Simulation summary

## clean (110) surface of InAs, Hf atom (in C6H18HfN3; bonded to 3 N, and to As of the surface) of the adsorbed product of the step Hf(NMe2)4 → Hf(NMe2)3* + NMe2*, at a coverage of 0.64/nm²
r2SCAN+rVV10 results
remark: the product may have lower forms
shortest Hf–N bond: 2.00 angstrom
max. Hf-N bond distance: 2.02 angstrom
Hf–As(surf) bond length: 2.73 angstrom
z coordinate relative to the highest non-hydrogen atom of the slab without adsorbate: 2.2 angstrom